Calculated properties

Task: estimate the r2SCAN result for MnRuRhSb [F-43m].
Answer: bulk modulus 200 GPa

Task: estimate the r2SCAN+rVV10 result for rhombohedral Mo$_{2}$CdAs$_{2}$ [R-3, #148].
Answer: bulk modulus 78 GPa

Q: What does PBE give for orthorhombic palladium(IV) oxide [Pbcn, #60]?
A: The bulk modulus is 186 GPa.

Task: estimate the r2SCAN result for hexagonal GdHg$_{2}$ [P6/mmm, #191].
Answer: bulk modulus 69 GPa